Computed values

DFT-PBEsol gives IrN2 (Pnnm) a density of states within about 0.2 eV of the Fermi level of 0.358 states/eV per atom.

DFT-r2SCAN predicts that cobalt palladium silicide (Co2PdSi2) (P4/mbm) (-1.2% biaxial strain in the (100) plane) has a density of states within about 0.2 eV of the Fermi level of 0.503 states/eV per atom, an energy relative to the unstrained cell of 4.259 meV/atom and a mean in-plane stress, positive in tension of -5.036 GPa.

DFT-PBEsol gives MgCoIrSn (F-43m) a density of states within about 0.2 eV of the Fermi level of 0.470 states/eV per atom, a mean Fermi velocity of 3.966 10⁵ m/s, a spin polarisation near the Fermi level of 43.11 %, a largest spin moment on one atom of 0.373 μB, a magnetocrystalline anisotropy (positive for an easy axis) of 0.000 meV/atom and a magnetocrystalline anisotropy per volume (positive for an easy axis) of 0.000 MJ/m³.

DFT-HSE06 predicts that the Ag-Cu-Au-In compound AgCu3Au3In (P-6m2) has a density of states within about 0.2 eV of the Fermi level of 0.178 states/eV per atom.

SCAN+rVV10 predicts that Pd7Al (I4/mmm) (-1.6% biaxial strain in the (001) plane) has a density of states within about 0.2 eV of the Fermi level of 1.019 states/eV per atom.

DFT-PBEsol gives cobalt distannide (CoSn2) (I4/mcm) (+1% uniaxial strain along [100]) a density of states within about 0.2 eV of the Fermi level of 0.492 states/eV per atom, an energy relative to the unstrained cell of 1.028 meV/atom and a uniaxial stress, positive in tension of 1.984 GPa.

mBEEF predicts that manganese cobalt indium nitride (MnCo2InN) (P4/mmm) (+1.6% uniaxial strain along [001]) has a density of states within about 0.2 eV of the Fermi level of 0.389 states/eV per atom, a spin polarisation near the Fermi level of -50.87 % and a largest spin moment on one atom of 3.315 μB.

MVS predicts that Ta2VWN4 (P3m1) (-3.6% biaxial strain in the (0001) plane) has a density of states within about 0.2 eV of the Fermi level of 0.214 states/eV per atom.

WC predicts that CsCl-type uranium arsenide has a density of states within about 0.2 eV of the Fermi level of 2.288 states/eV per atom, a mean Fermi velocity of 1.403 10⁵ m/s, a spin polarisation near the Fermi level of 80.60 % and a largest spin moment on one atom of 2.231 μB. Experiment gives UAs (rock-salt, Fm-3m) an ordered moment of 1.93 μB (for U, neutron scattering).

MS2 predicts that CoNi3SiGe (P3m1) has a density of states within about 0.2 eV of the Fermi level of 0.569 states/eV per atom.

DFT (LDA) predicts that the Nb-Pt compound NbPt2 (Fd-3m) has a density of states within about 0.2 eV of the Fermi level of 1.092 states/eV per atom.

WC predicts that CdSn4Se5 (I4/mmm) has a density of states within about 0.2 eV of the Fermi level of 0.090 states/eV per atom.

WC predicts that the Fe-Pt-Zn compound FePt6Zn (P4/mmm) has a density of states within about 0.2 eV of the Fermi level of 0.806 states/eV per atom, a spin polarisation near the Fermi level of 2.98 %, a largest spin moment on one atom of 3.093 μB and an orbital moment of the most magnetic element of 0.043 μB.

HSE12 gives ZnSbP (P3m1) a density of states within about 0.2 eV of the Fermi level of 0.252 states/eV per atom and a mean Fermi velocity of 10.71 10⁵ m/s.

r²SCAN+rVV10 predicts that vanadium titanium molybdenum sulfide (VTiMoS6) (P3m1) (remark: doubtful: the average over energy may be far from the value at the Fermi level itself, and can even change the other way) has a density of states within about 0.2 eV of the Fermi level of 0.248 states/eV per atom.

DFT-r2SCAN gives Ti2Cr (I4/mmm) (-1.5% biaxial strain in the (001) plane) a density of states within about 0.2 eV of the Fermi level of 1.571 states/eV per atom, a mean Fermi velocity of 2.546 10⁵ m/s, an energy relative to the unstrained cell of 5.927 meV/atom and a mean in-plane stress, positive in tension of -3.767 GPa.

DFT (LDA) gives the Cr-Rh-Pt compound Cr2Rh5Pt (I4/mmm) a density of states within about 0.2 eV of the Fermi level of 0.952 states/eV per atom, a spin polarisation near the Fermi level of 43.86 % and a largest spin moment on one atom of 1.641 μB.

AM05 predicts that the Cr-Rh-Au compound CrRh6Au (P4/mmm) has a density of states within about 0.2 eV of the Fermi level of 1.049 states/eV per atom, a spin polarisation near the Fermi level of 10.49 % and a largest spin moment on one atom of 0.600 μB.

DFT-r2SCAN gives HfTiCSi (Pm) (+2% biaxial strain in the (100) plane) a density of states within about 0.2 eV of the Fermi level of 0.375 states/eV per atom, an energy relative to the unstrained cell of 11.14 meV/atom and a mean in-plane stress, positive in tension of 6.064 GPa.

OFR2 predicts that PTeSe3 (P2_1/m) (at 6 GPa) (remark: doubtful) has a density of states within about 0.2 eV of the Fermi level of 0.434 states/eV per atom.

DFT-HSE06 predicts that the Mg-Pt-Zn-In compound Mg2Pt2ZnIn (P-4m2) (at 4 GPa) has a density of states within about 0.2 eV of the Fermi level of 0.322 states/eV per atom.

SOGGA11 gives the Sc-Zr-Pt compound Sc3ZrPt2 (P4/mmm) a density of states within about 0.2 eV of the Fermi level of 0.873 states/eV per atom.

DFT-r2SCAN predicts that simple cubic silicon (+1.5% biaxial strain in the (001) plane) has a density of states within about 0.2 eV of the Fermi level of 0.408 states/eV per atom and a mean Fermi velocity of 13.52 10⁵ m/s.

DFT-HSE06 predicts that the Rh-Ni-Pt compound Rh4NiPt5 (P3m1) has a density of states within about 0.2 eV of the Fermi level of 0.437 states/eV per atom, a spin polarisation near the Fermi level of -53.33 % and a largest spin moment on one atom of 1.611 μB.